Simulation summary

MgIn₂S₄ (I4₁/amd), As incorporated on the S sublattice, 1 in every 16 substituted by PBE+D3(BJ) (remark: doubtful) -> net spin moment of the cell 0.224 μB, largest spin moment on one atom 0.107 μB
ordered Mg₀.₂₅Zn₀.₇₅O (Amm2), Fe incorporated on the Zn sublattice (site 2 of 2), 1 in every 12 substituted by DFT (PBE) -> net spin moment of the cell 4.074 μB, largest spin moment on one atom 3.567 μB